Computed values

Within HSE06, NaYMnWO6 (P21) is found to have an average volume per atom of 12 Å³ per atom. Within HSEsol, Ag15HgCd8Ge7BSe32 (P1) is found to have an average volume per atom of 25 Å³ per atom.